First-principles data

Ni5As2 (C2/c), neutral Ni vacancy (13-fold site), 28-atom cell / DFT (PBEsol) / D(E) averaged from about 0.4 eV below to about 0.4 eV above E<sub>F</sub> 0.679 states/eV per atom
BaRhPt<sub>2</sub>Ga<sub>4</sub> intermetallic (R-3m), (10-10)-oriented surface, 6.1 Å film / DFT (PBEsol) / specific surface energy 1.27 J/m²
CsCaSbBr6 (P312), (11-20) surface, 11.0 Å film / r2SCAN meta-GGA / calculated min. direct gap 2.886 eV
tantalum niobium nitride (TaNbN<sub>2</sub>) (Imm2), (1 0 0)-oriented surface, 7.2 Å film / SevenNet-l3i5 (machine-learned potential) / specific surface energy 2.75 J/m²